| Compound | Space group | System | Theory | Volume [Å3/atom] |
|---|---|---|---|---|
| Sc2AgAl | P4/mmm, no. 123 | - | PET-OMat-S (machine-learned potential) | 20 |
| Rb2AuCl | Fm-3m | - | PBEsol | 32 |
| SiGeN2O | P1, no. 1 | +1.5% biaxial strain in the (001) plane | PET-OMat-S (machine-learned potential) | 13 |
| Sr2Ca4P3At3 | C2/m, no. 12 | - | PET-MAD-S 1.6+D3(BJ) (machine-learned potential) | 32 |
| Hg4ZnSe2Te3 | R3m | - | LDA | 30 |
| RuNi3Ge2 | P4mm, no. 99 | - | LDA | 12 |
| TaVIr6Al4 | I4/mmm, no. 139 | - | r2SCAN | 14 |
| NaBa2SbO | P4/mmm, no. 123 | - | MACE-MPA-0+D3(BJ) (machine-learned potential) | 28 |
| InAlO3 | R3m, no. 160 | - | PBEsol | 11 |
| CaCuAs | P63/mmc | - | HSE06 | 20 |
| Ta3Si4 | I4/mmm, no. 139 | - | HSE06 | 15 |
| HfSe3 | P21/m, no. 11 | - | HSE06+D3(BJ) | 22 |